Simulation summary

[r²SCAN + spin-orbit coupling] Li₂BeGeS₄ [#82]: spin splitting ΔE_VB = 0.00 meV, coefficient α of the SOC-induced valence-band spin splitting = 0.06 eV Å, spin splitting Δ_CB = 0.00 meV